Computed values

compound & symmetry & system & method & remark & net spin moment of the cell [μB] & largest spin moment on one atom [μB] \\
\hline
NaSi$_2$N$_3$ & Cmc2$_1$ & Cd$_{Na}$, dopant: Cd, 16.7% & mBJ & - & 1 & 0.354 \\
NbTaY$_2$O$_8$ & C2 & P$_{O}$ (site 2 of 4), dopant: P, 6.25% & r2SCAN & - & 1 & 0.339 \\
NaCl-type LiBr & - & Te$_{Br}$, site fraction 1/16 & PBEsol & - & 1 & 0.364 \\
MgO & Fm$\bar{3}$m & Bi$_{Mg}$, site fraction 1/16 & PBEsol & doubtful: the moment doesn't fit the electron count, so bands are partly filled on this k-mesh & 0.593 & 0.130 \\
La$_2$NCl$_3$ & Ibam & neutral Cl$_{i}$, supercell of 24 atoms & PBEsol+D3 & - & 1 & 0.220 \\
ordered InP$_{0.2}$As$_{0.8}$ & Cm & neutral V$_{In}$ (site 2 of 5), supercell of 30 atoms & r2SCAN & doubtful: the moment doesn't fit the electron count, so bands are partly filled on this k-mesh & 1.222 & 0.175 \\
MoTiBi$_2$O$_8$ & C2 & neutral Ti$_{Bi}$ (site 2 of 2), supercell of 24 atoms & mBJ & - & 1 & 0.740 \\
Mo$_3$WSe$_3$Te$_5$ & P3m1 & neutral Mo$_{Se}$ (site 2 of 3), supercell of 36 atoms & r²SCAN+rVV10 & - & 1.977 & 1.595 \\